Calculated properties

r2SCAN run on rhombohedral ZrNbP₂ in #160 finished: volume = 17 Å³/atom
PET-MAD-S 1.6 (machine-learned potential) run on tetragonal Sn₂Au₄SbBi in #139 finished: volume = 24 Å³/atom
PET-OMAD-S (machine-learned potential) run on Y6Zn4InGa in C2/m finished: volume = 22 Å³/atom
PET-OMAD-S (machine-learned potential) run on trigonal Ba₃Zr₂SnO₉ in #164 finished: volume = 14 Å³/atom
r2SCAN run on hexagonal Si₃Sb₄ in #176 finished: volume = 32 Å³/atom
MS-PBEl run on SrLaZnIn in F-43m finished: volume = 30 Å³/atom
BEEF-vdW run on CdHg3Te4 in Amm2 finished: volume = 38 Å³/atom
r2SCAN+SOC run on Lu2Pd2Si in Immm finished: volume = 19 Å³/atom